r²SCAN on HSE06 geometries gives Pt on Ga's site in wurtzite GaN (P63mc) (charge +2, spin 1/2, about Cs symmetry) a net spin magnetization summed over all Ga sites of 0.04 electrons, a net spin magnetization summed over all N sites of 0.56 electrons and a net spin magnetization summed over all Pt sites of 0.40 electrons.